DFT results

crystal & system & functional & remark & energy change on moving the solute from a substitutional site in bulk Mo to the segregation site [eV] \\
\hline
bcc Mo bicrystal with Nb at its Σ3 (110) twist boundary & substituting on the most compressed Mo site, one solute atom per 0.84 nm² & r2SCAN meta-GGA & this method missed its lab check & 0.05 \\